Compound & Space group & observed & Functional & Formation energy [eV per atom] \\
\hline
pyrite-type PtP$_2$ & - & - & r2SCAN+rVV10 & -0.80 \\
RuThB$_2$ & Pnma & - & PBE & -0.56 \\
AgS & Fm-3m & - & r2SCAN & -0.01 \\
Nb$_2$Ti$_3$Ge$_3$ & C2/m & - & r2SCAN & -0.66 \\
AlSrH$_4$Cl & Pmmn & - & PBE & -0.64 \\
KNO$_2$ & P2$_1$/c & KNO2 (phase not stated): formation enthalpy = -88.5 kcal/mol (298 K) & r2SCAN & -0.98 \\
Sr$_3$H$_{12}$B$_2$ & Immm & - & r2SCAN & -0.50 \\
Mg$_2$NaCsH$_6$ & Fm$\bar{3}$m & - & r2SCAN & -0.25 \\
AlGaSeS$_2$ & P$\bar{3}$m1 & - & optB86b-vdW & -0.85 \\
ThPd2 & I4/mmm & - & r2SCAN & -0.81 \\
HfLi$_8$O$_6$ & R$\bar{3}$ & - & r2SCAN & -2.40 \\
NbS3-V & P21/m & - & PBE & -0.78 \\